First-principles data

cubic Cu7YO12 (Im-3); DFT-r2SCAN; volume 9.4 Å³/atom
monoclinic Dy9Pr6H4O15F11 (Cm); DFT-r2SCAN; volume 13.8 Å³/atom
famatinite-type In0.25Ga0.75N; DFT-r2SCAN; volume 12.4 Å³/atom
hexagonal W3AlN6 (P6_3/mcm); DFT-r2SCAN; volume 9.6 Å³/atom
monoclinic In5Se (C2/m); DFT-r2SCAN; volume 27.6 Å³/atom
Y5TaN6 (P63/mmc); DFT-r2SCAN; volume 13.7 Å³/atom
cubic Sn5Zn3Ge2P6 (I-43m); DFT-r2SCAN; volume 24.1 Å³/atom
hexagonal Ta4CN3 (P6_3/mmc); DFT-r2SCAN; volume 10.9 Å³/atom